Crystal, Space group, Functional, Refractive index at long wavelengths, Electronic permittivity, Refractive index at 589 nm, Birefringence at long wavelengths, Birefringence at 589 nm, Onset of direct absorption at 1 per μm [eV]
BaCu2Te2, "I4/mmm, tetragonal", r2SCAN+rVV10 shifted to the HSE06 gap, 3.26, 10.6, 3.54, 0.010, 0.729, 0.89